PET-OMat-S (machine-learned potential) run on Al2 La3 O9 Sc1 [P4/mmm] finished: bulk modulus B = 177 GPa
DFT-PBE run on Mo1 Ni1 Si1 [F4̄3m] finished: lowest zone-center optical phonon frequency (negative if imaginary) = 233.9 cm⁻¹
DFT-PBEsol run on rock-salt indium(III) nitride, lattice fixed to that of ScN finished: Hill-averaged Poisson ratio = 0.292, longitudinal sound velocity v_l (polycrystalline) = 7.186 km/s, polycrystalline transverse sound velocity = 3.894 km/s, Debye characteristic temperature from elastic data = 578.5 K; vs experimental value: unstrained InN (wurtzite, P63mc): Debye temperature 660 K (calorimetric, calorimetry)
DFT-PBEsol run on Ti4HgPbC2 [P-6m2], +1% biaxial strain in the (11-20) plane finished: lattice strain Δd/d_0 of the (112̄0) planes = -0.490 %